reduced-density amorphous InGaZnO₄ (ρ = 5.53 g cm⁻³), O atom (bonded to 1 In and 2 Ga; 3.89 Å from the defect) at an O vacancy holding one H (charge -1; as H on metal; the missing O was bonded to 1 In, 1 Ga and 2 Zn; nearest metals Ga at 1.9 Å, Zn at 2.0 Å, In at 2.2 Å, Zn at 2.7 Å and Ga at 3.5 Å) by HSE06 on r2SCAN geometries (remark: such values missed their lab check; a learned potential made the glass; it may ionize in a larger cell; metals trap two of the electrons, and in HSE06 such forms are almost never as stable as charge +1) -> ¹⁷O quadrupolar coupling constant C_Q 5.85 MHz
gas-phase reaction Mo(iPrCp)2H2 → Mo(iPrCp)2H + H by r2SCAN-D4//PBE0-D3(BJ) (remark: not checked against measurements) -> bond dissociation energy at 298 K (as an enthalpy) 277.3 kJ/mol
the gas-phase ion-pair formation e⁻ + SnMe3 → SnMe2⁺ + CH3⁻ + e⁻ by ωB97M-V//ωB97X-D3(BJ) (remark: not checked against measurements) -> thermochemical onset at 0 K 9.27 eV
wurtzite-type ZnO with magnesium substituted on 33.3% of the cation sites, (0001) film, ε_xx = ε_yy = +2%, single SQS cell (Zn₃₂Mg₁₆O₄₈), lowest unconstrained switching pathway found, 48 f.u. switched by r2SCAN+rVV10 (remark: not checked against measurements) -> polarization reversal barrier 51.4 meV per formula unit
wurtzite AlN with Zn on 25% of the cation sites and Ti on 25% of the cation sites, stress-free, one quasi-random Al24Zn12Ti12N48 cell by r2SCAN+rVV10 -> basal-plane static dielectric constant at fixed strain 10.85, κ_33 (static, fixed strain) 13.20
O-transfer channel of the gas-phase Ni(PF₃)₃ + N₂O reaction leading to NiO(PF₃)₃ + N₂ by r2SCAN-D4//ωB97X-D3(BJ) (ωB97X-V for some structures) (remark: the same calculation in ωB97M-V missed its lab check on transition metals' reaction enthalpies; a species has a lower, rearranged form; a species is a high-lying triplet, not what would really form) -> heat of reaction ΔH at 298 K -39.2 kJ/mol
Ca-substituted m-phase HfO₂ (P21/c) with a Ca cation fraction of 3.12% and a compensating O-vacancy fraction of 1.56%, coherent with the (001) plane of the polar phase at -1% biaxial strain, in its own most stable orientation, one SQS supercell (Hf₃₁CaO₆₃) by DFT (LDA) (remark: not checked against measurements) -> shortest pseudocubic lattice parameter 4.931 Å, intermediate edge length of the pseudocubic cell 5.133 Å, longest cell edge in the pseudocubic setting 5.268 Å
the reaction CH3CH2CH2CH3* → CH3CH2CH2CH2* + H* on Al/Ir-terminated IrAl(110) by harmonic transition-state theory on optB88-vdW//rev-vdW-DF2 (remark: the same calculation in rev-vdW-DF2 missed its lab check on barriers) -> log₁₀ of the forward rate constant k_f (s⁻¹) at 200 °C 4.9, log₁₀ of the forward rate constant k_f (s⁻¹) at 300 °C 6.1, log₁₀ of the forward rate constant k_f (s⁻¹) at 400 °C 7.0, log10 of the reverse reaction rate per site in s⁻¹ at unit coverages and 300 °C 5.8, log10 γ at 300 °C, γ = reaction probability per gas-surface collision -5.3
aqueous Ge-O scission with NH₃ as the etching species (Ge(OH)₃-OSiH₃ cluster for SiGe oxide), 3 additional explicit water molecules, 1 M etchant, associative mechanism by LC-ωPBE-D3(BJ)/SMD//B3LYP-D4 (remark: this method missed its lab check; the change with temperature is unreliable) -> common logarithm of the transition-state theory (TST) rate per bond per second in 1 molar etchant at 80 °C 0.5
bare TiN(100), C atom (in C2H6N; bonded to 3 H and N; one of 2 alike) of the adsorbed product of the step Hf(NMe2)4 → Hf(NMe2)3* + NMe2*, coverage 0.86 per nm² by r2SCAN ΔSCF on r2SCAN+rVV10 geometries (remark: not checked against measurements; the program warned about the relaxation's electronic state; the product may have lower forms; the hole is probably overscreened in this small cell) -> C 1s core-level shift (CLS) referenced to C with 3 H and one N as neighbors in the free Hf(NMe2)4 molecule, with the adsorbate-free substrate's work function added -2.07 eV, final-state (screening) part of the C 1s shift (relative to C bonded to 3 H and N in gaseous Hf(NMe2)4, after adding the adsorbate-free surface's work function) -1.96 eV
CaNiGe in P4/nmm, r2SCAN structure by r2SCAN + Boltzmann transport with a constant mean free path (remark: this method missed its lab check; so anisotropic that a polycrystal's value can lie far from the mean) -> apparent carrier conc. n_Hall at 295 K (from magnitude of avg. R_H) 4.29 ×10²² cm⁻³, carrier Hall mobility normalised to a mean free path of 1 nm at 295 K 1.20 cm²/Vs
Si₂H₆ adsorbed on the Si-terminated (101̄1) surface of hexagonal MoSi₂ by rev-vdW-DF2 -> adsorption zero-point energy difference, adsorbed minus free state 0.01 eV, net Bader charge of the adsorbate -0.02 e, adsorption-induced work function change at a coverage of one adsorbate per 1.07 nm² -0.15 eV, harmonic ν_max of the adsorbate 2158 1/cm